Relaxed structures from a DFT study of these cases:
- a Si vacancy with added 4 H near the interface of SiO2 on the polar faces of 4H-SiC
- a Si vacancy near the interface of SiO2 on the polar faces of 4H-SiC

They can include metastable forms and reference structures, such as a clean host or a free molecule. Learned potentials proposed many of the starting structures, and made any amorphous part.

A periodic cell (C91H12O63Si119, charge +2), relaxed in r2SCAN:
285
Lattice="11.0972 0 0 -0.4268 11.089 0 -0.8096 0.6209 25.9901" pbc="T T T"
C 4.061 4.632 0.503
C 4.932 1.631 0.644
C 3.177 7.623 0.627
C 7.966 1.039 0.722
C 0.968 5.291 0.709
C 6.165 6.858 0.697
C 8.282 9.023 0.698
C 10.854 0.107 0.756
C 1.887 2.379 0.752
C 10.013 3.044 0.777
C 7.031 3.883 0.771
C 9.191 6.056 0.796
C 0.19 8.286 0.796
C 5.306 9.812 0.776
C 2.321 10.558 0.75
Si 3.625 2.898 1.228
Si 2.758 5.857 1.166
Si 6.589 2.171 1.342
Si 5.736 5.129 1.289
Si 4.88 8.084 1.329
Si 1.902 8.82 1.337
Si 7.032 10.32 1.261
Si 1.46 0.658 1.371
Si 0.6 3.571 1.379
Si 8.735 4.308 1.383
Si -0.223 6.594 1.435
Si 7.852 7.328 1.35
Si 9.983 9.5 1.372
Si 4.032 11.042 1.355
Si 9.635 1.36 1.49
C 2.75 5.837 3.122
C 6.597 2.142 3.23
C 3.621 2.892 3.16
C 5.73 5.104 3.192
C 7.881 7.311 3.231
C 4.881 8.066 3.215
C 1.907 8.801 3.229
C 7.037 10.305 3.186
C 4.037 11.029 3.237
C 1.47 0.663 3.255
C 9.604 1.381 3.327
C 0.62 3.603 3.258
C 8.736 4.35 3.257
C -0.219 6.565 3.283
C 10.003 9.515 3.256
Si 5.307 3.382 3.84
Si 2.34 4.121 3.819
Si 4.448 6.337 3.822
Si 6.59 8.568 3.836
Si 6.169 0.423 3.86
Si 3.184 1.174 3.855
Si 0.211 1.89 3.918
Si 8.298 2.627 3.888
Si 10.444 4.838 3.889
Si 7.437 5.588 3.854
Si 1.5 7.071 3.851
Si 9.581 7.803 3.89
Si 3.607 9.304 3.865
Si 0.62 10.024 3.879
Si 8.726 10.747 3.897
C 5.314 3.372 5.741
C 2.344 4.117 5.732
C 7.443 5.588 5.746
C 4.454 6.335 5.726
C 1.494 7.066 5.746
C 6.592 8.557 5.736
C 6.171 0.408 5.755
C 3.185 1.164 5.759
C 0.203 1.889 5.794
C 8.298 2.623 5.769
C 10.444 4.842 5.768
C 9.586 7.8 5.771
C 3.608 9.296 5.76
C 0.622 10.023 5.774
C 8.725 10.746 5.779
Si 1.484 0.659 6.408
Si 9.582 1.387 6.39
Si 6.588 2.128 6.381
Si 3.615 2.882 6.389
Si 0.642 3.619 6.384
Si 8.73 4.351 6.376
Si 5.732 5.101 6.364
Si 2.764 5.833 6.383
Si -0.213 6.569 6.376
Si 7.868 7.318 6.37
Si 4.886 8.058 6.376
Si 1.908 8.79 6.393
Si 10.013 9.523 6.406
Si 7.019 10.269 6.402
Si 4.039 11.017 6.395
C 5.725 5.107 8.247
C 7.861 7.326 8.245
C 1.478 0.664 8.298
C 9.578 1.384 8.263
C 6.58 2.122 8.264
C 3.613 2.879 8.289
C 0.645 3.621 8.263
C 8.731 4.35 8.252
C 2.757 5.833 8.279
C -0.213 6.575 8.251
C 4.883 8.059 8.271
C 1.902 8.792 8.281
C 10.007 9.529 8.29
C 7.014 10.274 8.294
C 4.033 11.015 8.292
Si 6.994 3.851 8.848
Si 9.166 6.104 8.84
Si 7.877 0.913 8.927
Si 1.913 2.391 8.938
Si 10.043 3.096 8.863
Si 4.036 4.6 8.928
Si 1.055 5.337 8.922
Si 6.165 6.824 8.903
Si 3.182 7.556 8.921
Si 0.197 8.292 8.916
Si 8.296 9.036 8.924
Si 5.31 9.777 8.935
Si 2.333 10.513 8.929
Si -0.662 11.255 8.925
Si 4.884 1.643 8.952
C 10.058 3.081 10.723
C 6.982 3.847 10.697
C 9.161 6.109 10.686
C 7.879 0.926 10.83
C 1.908 2.401 10.841
C 4.037 4.604 10.832
C 1.048 5.333 10.827
C 6.16 6.828 10.797
C 3.173 7.559 10.814
C 0.183 8.287 10.804
C 8.286 9.036 10.822
C 5.306 9.781 10.837
C 2.324 10.516 10.815
C -0.671 11.264 10.814
C 4.879 1.646 10.879
Si 8.726 4.349 11.121
Si 1.467 0.67 11.435
Si 5.765 5.095 11.413
Si -0.263 6.553 11.427
Si 7.876 7.285 11.419
Si 1.881 8.795 11.442
Si 10 9.535 11.432
Si 9.585 1.42 11.483
Si 6.601 2.168 11.473
Si 3.598 2.9 11.526
Si 0.603 3.617 11.482
Si 2.754 5.838 11.472
Si 4.871 8.056 11.465
Si 7.015 10.291 11.46
Si 4.016 10.996 11.505
C 8.767 4.282 12.842
C 1.476 0.667 13.286
C 5.823 5.08 13.287
C -0.269 6.512 13.325
C 7.998 7.14 13.291
C 1.841 8.791 13.313
C 10.001 9.542 13.298
C 7.045 10.427 13.326
C 6.615 2.195 13.399
C 0.576 3.612 13.426
C 2.775 5.834 13.369
C 4.753 8.016 13.351
C 4.014 10.976 13.421
C 9.606 1.44 13.454
C 3.584 2.915 13.482
Si 7.658 5.372 13.829
H 7.236 7.732 13.782
H 5.691 8.336 13.79
H 6.833 9.453 13.754
Si 8.367 2.849 13.916
Si 10.204 4.77 13.882
Si 4.529 6.281 13.943
Si 1.423 7.056 13.927
Si 9.612 7.792 13.899
Si 0.596 10.041 13.921
Si 6.152 0.472 13.994
Si 3.159 1.143 13.993
Si 0.234 1.871 14.027
Si 5.345 3.424 13.992
Si 8.743 10.785 13.981
Si 2.242 4.188 14.075
Si 3.501 9.216 14.055
C 8.73 4.365 15.173
H 1.279 7.135 15.375
O 9.561 7.935 15.524
O 6.057 0.435 15.609
O 2.96 1.018 15.62
O 5.52 3.635 15.616
O 4.787 6.168 15.565
O 0.663 10.214 15.563
O 8.748 10.511 15.606
O 0.443 1.665 15.68
O 1.989 4.492 15.683
O 3.343 8.95 15.678
O 7.092 8.472 15.95
H 6.372 9.055 16.212
Si 1.534 0.544 16.262
H 8.704 4.41 16.258
Si 8.605 9.021 16.264
Si 5.191 4.927 16.547
H 10.423 1.807 17.141
Si 2.405 5.139 17.128
O 2.472 6.757 17.122
Si 6.224 0.779 17.173
Si 3.104 8.254 17.151
O 7.455 1.806 17.327
O 3.884 4.564 17.423
O 6.282 5.3 17.669
O 4.888 1.47 17.777
O 4.583 8.208 17.807
O 8.988 9.015 17.815
O 6.09 10.412 17.854
O 1.229 11.505 17.858
O 10.017 1.541 17.977
O 2.113 9.114 18.095
O 1.503 4.586 18.348
Si 8.61 2.174 18.406
O 8.731 3.796 18.531
O 8.991 6.504 18.72
Si 5.618 9.086 18.682
Si 8.481 8.022 18.992
O 6.864 8.132 19.041
Si 1.494 10.329 18.975
Si 4.566 2.236 19.179
O 3.002 2.612 19.307
Si 5.898 5.061 19.27
O 5.502 3.506 19.432
Si 8.72 5.101 19.498
Si 1.886 3.71 19.675
H 4.846 5.961 19.735
O 0.088 10.024 19.695
O 8.155 1.463 19.79
O 4.897 9.578 20.018
O 7.244 5.264 20.146
O 0.533 3.003 20.22
O 2.531 10.676 20.19
O 4.988 1.182 20.323
O 9.088 8.572 20.372
O 9.813 4.886 20.662
Si 4.077 10.783 20.697
O 2.437 4.669 20.893
Si -0.98 9.714 20.867
Si 8.675 1.183 21.29
Si -0.513 3.616 21.309
O 9.266 11.009 21.333
O 9.518 2.496 21.745
O 1.058 6.724 21.763
O -0.195 9.075 22.136
O 7.362 0.939 22.233
Si 1.65 5.269 22.18
O 4.522 10.678 22.252
O 0.409 4.242 22.516
Si 0.204 7.659 22.769
Si 5.634 11.53 23.079
O 9.967 6.816 23.202
O 2.531 5.532 23.518
O 5.241 1.576 23.858
O 8.827 4.465 24.101
O 1.143 7.904 24.078
O 4.104 3.702 24.224
O 9.768 2.03 24.318
O 5.092 5.983 24.318
O 3.947 8.18 24.272
O 6.695 8.234 24.284
O 2.398 10.112 24.334
O 8.719 10.366 24.334
O 6.166 10.649 24.319
O 0.005 11.235 24.33
O 2.625 1.583 24.364
Si 9.591 5.88 24.448
Si 3.682 5.18 24.596
Si 4.076 2.206 24.743
Si 5.331 7.509 24.811
Si 2.45 8.557 24.761
Si 7.324 9.666 24.826
Si 1.506 11.316 24.89
Si 9.638 11.621 24.874
Si 8.8 3.12 25.034
O 7.449 2.134 25.327
O -0.101 5.678 25.29
O 8.563 6.768 25.36
H 0.995 3.013 25.646
H 6.253 4.49 25.666
H -0.639 8.858 25.691
H 4.465 10.441 25.673

A periodic cell (C91H12O63Si119), relaxed in r2SCAN:
285
Lattice="11.0972 0 0 -0.4268 11.089 0 -0.8096 0.6209 25.9901" pbc="T T T"
C 4.062 4.636 0.499
C 4.932 1.634 0.638
C 3.174 7.625 0.627
C 7.961 1.04 0.726
C 1.886 2.381 0.748
C 0.972 5.3 0.719
C 6.159 6.862 0.695
C 8.276 9.027 0.692
C 2.318 10.558 0.748
C 10.851 0.11 0.753
C 10.013 3.051 0.775
C 7.032 3.888 0.769
C 9.183 6.065 0.807
C 0.183 8.287 0.794
C 5.304 9.815 0.773
Si 3.625 2.897 1.225
Si 2.754 5.852 1.164
Si 6.595 2.173 1.339
Si 5.739 5.129 1.288
Si 7.854 7.32 1.345
Si 4.879 8.084 1.328
Si 1.896 8.817 1.335
Si 7.033 10.32 1.261
Si 1.459 0.659 1.369
Si 0.605 3.577 1.373
Si 8.737 4.316 1.382
Si -0.226 6.584 1.426
Si 9.983 9.498 1.368
Si 4.034 11.041 1.352
Si 9.633 1.363 1.484
C 2.748 5.84 3.118
C 1.466 0.665 3.249
C 6.592 2.148 3.226
C 3.618 2.895 3.153
C 5.726 5.109 3.187
C 7.874 7.316 3.227
C 4.877 8.07 3.211
C 1.902 8.803 3.224
C 9.997 9.518 3.249
C 7.032 10.309 3.183
C 4.032 11.033 3.232
C 9.6 1.385 3.32
C 0.616 3.606 3.252
C 8.733 4.353 3.254
C -0.224 6.569 3.28
Si 3.182 1.175 3.848
Si 5.307 3.383 3.834
Si 2.338 4.122 3.812
Si 7.436 5.591 3.847
Si 4.446 6.338 3.816
Si 1.494 7.069 3.843
Si 6.59 8.568 3.831
Si 6.168 0.425 3.853
Si 0.208 1.892 3.911
Si 8.296 2.629 3.881
Si 10.443 4.84 3.883
Si 9.579 7.801 3.881
Si 3.604 9.304 3.857
Si 0.615 10.023 3.872
Si 8.723 10.747 3.889
C 6.165 0.412 5.747
C 5.308 3.377 5.735
C 2.339 4.12 5.724
C 7.438 5.591 5.74
C 4.449 6.339 5.721
C 1.488 7.069 5.739
C 6.586 8.561 5.731
C 3.179 1.168 5.751
C 0.196 1.892 5.785
C 8.293 2.627 5.762
C 10.439 4.845 5.762
C 9.58 7.803 5.764
C 3.602 9.3 5.753
C 0.615 10.026 5.767
C 8.719 10.75 5.771
Si 1.476 0.664 6.398
Si 9.575 1.39 6.38
Si 6.581 2.134 6.371
Si 3.608 2.888 6.379
Si 0.636 3.623 6.374
Si 8.724 4.356 6.367
Si 5.725 5.107 6.355
Si 2.757 5.838 6.374
Si -0.221 6.574 6.366
Si 7.86 7.323 6.36
Si 4.879 8.063 6.366
Si 1.9 8.795 6.383
Si 10.004 9.527 6.395
Si 7.01 10.273 6.391
Si 4.031 11.022 6.384
C 8.726 4.352 8.244
C 5.72 5.109 8.239
C -0.219 6.577 8.243
C 7.856 7.328 8.237
C 1.471 0.665 8.289
C 9.572 1.386 8.252
C 6.575 2.125 8.254
C 3.607 2.881 8.279
C 0.639 3.623 8.252
C 2.751 5.835 8.27
C 4.877 8.061 8.262
C 1.895 8.794 8.272
C 10.001 9.53 8.281
C 7.008 10.277 8.284
C 4.027 11.018 8.282
Si 10.035 3.1 8.847
Si 6.987 3.856 8.834
Si 9.157 6.107 8.827
Si 7.869 0.918 8.911
Si 4.876 1.649 8.935
Si 1.904 2.396 8.922
Si 4.027 4.605 8.913
Si 1.045 5.341 8.906
Si 6.157 6.829 8.889
Si 3.173 7.561 8.907
Si 0.187 8.296 8.901
Si 8.286 9.041 8.909
Si 5.301 9.782 8.92
Si 2.324 10.518 8.914
Si -0.672 11.26 8.909
C 10.049 3.084 10.707
C 6.978 3.849 10.685
C 9.156 6.108 10.676
C 7.872 0.926 10.818
C 1.901 2.401 10.83
C 4.03 4.605 10.821
C 1.042 5.334 10.817
C 6.154 6.83 10.788
C 3.166 7.56 10.804
C 0.176 8.289 10.793
C 8.279 9.038 10.811
C 5.298 9.783 10.825
C 2.317 10.518 10.805
C -0.678 11.263 10.804
C 4.872 1.648 10.866
Si 8.729 4.342 11.104
Si 1.462 0.668 11.415
Si 6.598 2.166 11.448
Si 5.763 5.092 11.389
Si -0.265 6.551 11.404
Si 7.875 7.283 11.397
Si 4.869 8.056 11.444
Si 1.876 8.794 11.42
Si 9.996 9.534 11.411
Si 7.008 10.288 11.44
Si 9.581 1.417 11.457
Si 3.593 2.897 11.5
Si 0.598 3.613 11.457
Si 2.752 5.836 11.451
Si 4.012 10.996 11.483
C 8.751 4.292 12.827
C 1.464 0.669 13.274
C 5.809 5.084 13.271
C -0.277 6.514 13.309
C 7.987 7.147 13.281
C 4.742 8.021 13.338
C 1.831 8.795 13.298
C 9.989 9.545 13.286
C 7.029 10.43 13.31
C 9.592 1.44 13.446
C 6.605 2.2 13.378
C 0.564 3.614 13.415
C 2.766 5.837 13.36
C 4.006 10.981 13.408
C 3.573 2.916 13.468
H 7.222 7.758 13.74
Si 7.648 5.373 13.801
H 5.675 8.345 13.786
H 6.811 9.463 13.751
Si 8.359 2.848 13.889
Si 10.196 4.77 13.857
Si 4.525 6.285 13.914
Si 1.416 7.059 13.904
Si 9.611 7.793 13.877
Si 0.587 10.042 13.898
Si 6.144 0.478 13.974
Si 3.15 1.142 13.97
Si 0.223 1.871 14.001
Si 5.336 3.422 13.958
Si 2.236 4.186 14.049
Si 3.493 9.224 14.027
Si 8.726 10.779 13.955
C 8.722 4.364 15.155
H 1.272 7.135 15.354
O 9.57 7.927 15.51
O 0.644 10.214 15.548
O 6.05 0.491 15.592
O 2.949 1.019 15.604
O 5.507 3.633 15.593
O 4.822 6.189 15.55
O 8.687 10.475 15.581
O 0.427 1.664 15.666
O 1.997 4.494 15.67
O 3.316 8.967 15.655
O 7.046 8.519 16.026
Si 1.522 0.544 16.235
H 8.699 4.406 16.241
Si 8.598 8.998 16.253
H 6.743 7.669 16.362
Si 5.187 4.921 16.514
Si 6.219 0.834 17.145
H 10.403 1.8 17.087
Si 2.409 5.153 17.102
O 2.492 6.769 17.108
Si 3.113 8.274 17.12
O 7.447 1.87 17.319
O 3.889 4.578 17.41
O 6.281 5.323 17.638
O 4.879 1.547 17.733
O 4.599 8.242 17.763
O 9.032 9.016 17.797
O 1.221 11.503 17.837
O 10.016 1.575 17.945
O 6.087 10.52 17.904
O 2.124 9.115 18.091
O 1.509 4.613 18.333
Si 8.614 2.205 18.39
O 8.74 3.826 18.54
Si 5.629 9.142 18.621
O 8.993 6.532 18.727
Si 8.492 8.058 18.983
O 6.875 8.172 18.978
Si 1.5 10.336 18.957
Si 4.56 2.266 19.153
Si 5.888 5.093 19.244
O 2.993 2.632 19.307
O 5.481 3.545 19.433
Si 8.716 5.129 19.503
Si 1.883 3.74 19.663
H 4.844 6.01 19.691
O 0.101 10.026 19.696
O 8.176 1.489 19.778
O 4.893 9.571 19.983
O 7.229 5.299 20.126
O 0.52 3.045 20.2
O 2.541 10.697 20.166
O 5.002 1.191 20.27
O 9.073 8.612 20.369
O 9.796 4.918 20.678
Si 4.095 10.792 20.66
O 2.436 4.695 20.881
Si -0.972 9.734 20.869
Si 8.683 1.206 21.282
Si -0.515 3.646 21.309
O 9.286 11.04 21.324
O 9.521 2.521 21.737
O 1.052 6.738 21.76
O -0.203 9.078 22.135
O 7.366 0.959 22.213
Si 1.657 5.288 22.18
O 4.54 10.699 22.214
O 0.42 4.255 22.507
Si 0.197 7.663 22.78
Si 5.639 11.546 23.069
O 9.964 6.817 23.205
O 2.543 5.548 23.508
O 5.233 1.59 23.833
O 8.837 4.465 24.09
O 1.142 7.909 24.076
O 4.087 3.705 24.212
O 9.769 2.035 24.311
O 5.09 5.988 24.311
O 3.94 8.179 24.267
O 6.678 8.251 24.271
O 2.389 10.111 24.326
O 8.713 10.376 24.325
O 6.169 10.662 24.3
O 0.003 11.242 24.325
O 2.628 1.577 24.355
Si 9.59 5.884 24.466
Si 3.682 5.185 24.605
Si 4.074 2.21 24.744
Si 5.326 7.513 24.817
Si 2.448 8.56 24.772
Si 7.319 9.674 24.83
Si 1.502 11.316 24.895
Si 9.635 11.628 24.88
Si 8.801 3.126 25.037
O 7.449 2.142 25.317
O -0.095 5.663 25.279
O 8.544 6.765 25.348
H 0.994 3.013 25.643
H 6.255 4.497 25.664
H -0.646 8.862 25.689
H 4.462 10.444 25.671

A periodic cell (C91H12O63Si119), relaxed in r2SCAN:
285
Lattice="11.0972 0 0 -0.4268 11.089 0 -0.8096 0.6209 25.9901" pbc="T T T"
C 4.064 4.631 0.51
C 3.177 7.62 0.637
C 7.964 1.036 0.738
C 4.935 1.63 0.651
C 0.975 5.296 0.73
C 6.163 6.858 0.705
C 8.28 9.022 0.705
C 10.854 0.106 0.765
C 1.889 2.376 0.76
C 10.017 3.046 0.787
C 7.036 3.884 0.78
C 9.186 6.061 0.818
C 0.187 8.283 0.805
C 5.307 9.81 0.785
C 2.321 10.554 0.759
Si 3.628 2.893 1.237
Si 2.757 5.848 1.175
Si 5.742 5.124 1.298
Si 4.883 8.08 1.339
Si 1.899 8.813 1.347
Si 7.037 10.315 1.273
Si 1.463 0.655 1.38
Si 6.599 2.169 1.351
Si 0.609 3.573 1.385
Si 8.74 4.311 1.393
Si -0.222 6.579 1.438
Si 7.858 7.316 1.356
Si 9.987 9.494 1.379
Si 4.037 11.037 1.364
Si 9.636 1.359 1.496
C 2.752 5.836 3.129
C 6.596 2.144 3.238
C 3.622 2.891 3.165
C 5.73 5.105 3.199
C 7.877 7.312 3.238
C 4.881 8.066 3.222
C 1.906 8.799 3.235
C 7.036 10.305 3.194
C 4.037 11.029 3.244
C 1.47 0.661 3.261
C 9.604 1.381 3.332
C 0.621 3.602 3.264
C 8.737 4.349 3.265
C -0.22 6.565 3.291
C 10.002 9.514 3.261
Si 5.311 3.38 3.845
Si 2.342 4.118 3.824
Si 4.45 6.334 3.828
Si 6.594 8.564 3.842
Si 6.172 0.422 3.865
Si 3.186 1.171 3.859
Si 0.212 1.888 3.922
Si 8.3 2.625 3.893
Si 10.447 4.837 3.894
Si 7.44 5.587 3.859
Si 1.498 7.065 3.854
Si 9.583 7.797 3.892
Si 3.608 9.3 3.869
Si 0.62 10.02 3.883
Si 8.728 10.744 3.901
C 5.313 3.374 5.747
C 2.343 4.117 5.736
C 4.454 6.336 5.732
C 6.59 8.558 5.743
C 6.17 0.409 5.759
C 3.184 1.165 5.763
C 0.201 1.889 5.797
C 8.297 2.624 5.774
C 10.443 4.842 5.773
C 7.442 5.588 5.751
C 1.493 7.066 5.751
C 9.585 7.8 5.775
C 3.607 9.296 5.764
C 0.62 10.023 5.778
C 8.724 10.747 5.783
Si 1.481 0.661 6.409
Si 9.58 1.387 6.391
Si 6.585 2.131 6.383
Si 3.613 2.885 6.391
Si 0.64 3.62 6.385
Si 8.728 4.353 6.378
Si 5.729 5.104 6.367
Si 2.762 5.835 6.385
Si -0.216 6.571 6.378
Si 7.865 7.32 6.372
Si 4.884 8.06 6.378
Si 1.905 8.791 6.394
Si 10.009 9.524 6.407
Si 7.015 10.27 6.403
Si 4.036 11.019 6.396
C 7.861 7.325 8.249
C 1.477 0.663 8.3
C 9.578 1.384 8.263
C 6.58 2.122 8.266
C 3.613 2.879 8.291
C 0.644 3.62 8.263
C 8.731 4.349 8.255
C 5.725 5.106 8.251
C 2.757 5.833 8.282
C -0.214 6.575 8.254
C 4.883 8.058 8.274
C 1.901 8.792 8.284
C 10.007 9.528 8.293
C 7.013 10.274 8.296
C 4.032 11.015 8.294
Si 6.992 3.853 8.847
Si 9.162 6.105 8.839
Si 7.874 0.916 8.922
Si 4.882 1.646 8.948
Si 1.909 2.393 8.933
Si 10.04 3.098 8.858
Si 4.032 4.602 8.925
Si 1.05 5.338 8.917
Si 6.162 6.826 8.901
Si 3.179 7.558 8.918
Si 0.193 8.293 8.913
Si 8.292 9.038 8.921
Si 5.307 9.779 8.932
Si 2.329 10.515 8.926
Si -0.666 11.258 8.92
C 10.055 3.084 10.718
C 6.983 3.846 10.699
C 9.161 6.106 10.688
C 7.878 0.926 10.829
C 1.907 2.4 10.841
C 4.036 4.603 10.833
C 1.046 5.332 10.827
C 6.159 6.827 10.8
C 3.172 7.558 10.815
C 0.183 8.287 10.806
C 8.286 9.036 10.822
C 5.306 9.78 10.839
C 2.323 10.516 10.816
C -0.671 11.262 10.815
C 4.878 1.645 10.879
Si 8.734 4.341 11.117
Si 1.469 0.666 11.426
Si 5.768 5.09 11.405
Si -0.26 6.55 11.417
Si 7.879 7.281 11.41
Si 1.884 8.791 11.432
Si 10.003 9.532 11.422
Si 7.018 10.287 11.449
Si 9.589 1.418 11.467
Si 6.604 2.164 11.462
Si 3.599 2.895 11.512
Si 0.604 3.612 11.468
Si 2.756 5.834 11.461
Si 4.875 8.053 11.456
Si 4.019 10.993 11.494
C 8.755 4.292 12.84
C 1.472 0.667 13.285
C 5.815 5.082 13.287
C -0.273 6.514 13.323
C 7.993 7.144 13.29
C 4.748 8.016 13.35
C 1.839 8.792 13.311
C 9.998 9.544 13.296
C 7.044 10.429 13.322
C 6.611 2.196 13.398
C 0.571 3.613 13.425
C 2.769 5.834 13.366
C 4.013 10.978 13.42
C 9.602 1.444 13.45
C 3.58 2.914 13.48
H 6.836 9.451 13.742
Si 7.655 5.374 13.82
H 7.231 7.745 13.766
H 5.689 8.328 13.789
Si 8.368 2.849 13.902
Si 10.202 4.769 13.87
Si 4.525 6.279 13.93
Si 1.422 7.054 13.914
Si 9.611 7.792 13.888
Si 0.596 10.039 13.908
Si 6.152 0.471 13.979
Si 3.158 1.141 13.98
Si 0.232 1.871 14.011
Si 5.342 3.422 13.976
Si 3.501 9.217 14.039
Si 8.744 10.788 13.965
Si 2.242 4.184 14.059
C 8.731 4.362 15.168
H 1.281 7.133 15.364
O 9.554 7.934 15.52
O 6.066 0.425 15.605
O 2.959 1.018 15.615
O 5.511 3.629 15.611
O 4.778 6.169 15.562
O 0.662 10.209 15.559
O 8.746 10.517 15.6
O 0.435 1.661 15.676
O 2 4.486 15.679
O 3.346 8.956 15.675
O 7.084 8.49 15.973
Si 1.532 0.542 16.245
H 6.382 9.116 16.174
H 8.708 4.406 16.254
Si 8.608 9.028 16.252
Si 5.19 4.925 16.53
H 10.405 1.776 17.101
Si 2.412 5.139 17.114
O 2.475 6.757 17.126
Si 3.106 8.255 17.137
Si 6.218 0.788 17.16
O 7.448 1.816 17.334
O 3.891 4.569 17.429
O 6.284 5.294 17.657
O 4.882 1.489 17.759
O 4.582 8.211 17.805
O 8.997 9.018 17.806
O 1.228 11.501 17.848
O 6.079 10.432 17.868
O 10.016 1.547 17.958
O 2.117 9.109 18.096
O 1.509 4.591 18.342
Si 8.613 2.175 18.401
O 8.734 3.796 18.54
O 8.991 6.507 18.721
Si 5.617 9.091 18.674
Si 8.485 8.029 18.981
O 6.868 8.143 19.036
Si 1.498 10.33 18.965
Si 4.564 2.241 19.167
O 2.999 2.613 19.311
Si 5.895 5.064 19.255
O 5.496 3.51 19.436
Si 8.718 5.104 19.5
Si 1.887 3.719 19.67
H 4.847 5.969 19.719
O 0.097 10.024 19.699
O 8.171 1.46 19.788
O 4.896 9.569 20.019
O 7.237 5.269 20.137
O 0.53 3.015 20.21
O 2.538 10.682 20.179
O 4.998 1.178 20.298
O 9.092 8.575 20.363
O 9.806 4.89 20.668
Si 4.083 10.784 20.691
O 2.438 4.674 20.889
Si -0.973 9.71 20.87
Si 8.68 1.181 21.292
Si -0.511 3.621 21.311
O 9.272 11.007 21.331
O 9.525 2.495 21.74
O 1.055 6.721 21.767
O -0.196 9.063 22.136
O 7.362 0.942 22.224
Si 1.657 5.269 22.187
O 4.528 10.691 22.244
O 0.418 4.236 22.511
Si 0.203 7.65 22.785
Si 5.638 11.537 23.087
O 9.969 6.807 23.214
O 2.541 5.53 23.517
O 5.239 1.586 23.849
O 8.839 4.46 24.102
O 1.148 7.899 24.081
O 4.094 3.7 24.226
O 9.772 2.031 24.321
O 5.09 5.985 24.32
O 3.943 8.177 24.277
O 6.682 8.246 24.283
O 2.389 10.106 24.337
O 8.716 10.372 24.337
O 6.17 10.655 24.317
O 0.005 11.239 24.336
O 2.633 1.572 24.367
Si 9.594 5.878 24.477
Si 3.683 5.179 24.616
Si 4.078 2.205 24.759
Si 5.329 7.509 24.828
Si 2.45 8.554 24.781
Si 7.323 9.667 24.843
Si 1.505 11.312 24.907
Si 9.638 11.624 24.891
Si 8.804 3.121 25.049
O 7.454 2.137 25.33
O -0.091 5.658 25.291
O 8.549 6.761 25.359
H 0.998 3.009 25.655
H 6.258 4.492 25.675
H -0.642 8.858 25.7
H 4.465 10.44 25.683
